Computed values

amorphous SiO₂ with 4.1 OH/nm², MoCl5 adsorbed on a full inhibitor layer of methanesulfonic acid (bound by MeSO3H + OH* → CH3SO3* + H2O; 3.4 per nm²), A = 1.45 nm² per cell by transition-state theory on r²SCAN+rVV10 (remark: not checked against measurements; one patch of a glass that a learned potential made; the slab has a lower form; with estimated vibrations) → Arrhenius activation energy for molecular desorption (400 °C) 0.72 eV, log₁₀ of the Arrhenius prefactor for desorption of the intact molecule, in s⁻¹, at 400 °C 17.6, log10(k_des/s⁻¹) for molecular desorption at 250 °C 10.6, log10(k_des/s⁻¹) for molecular desorption at 400 °C 12.2, log10(k_des/s⁻¹) for molecular desorption at 550 °C 13.2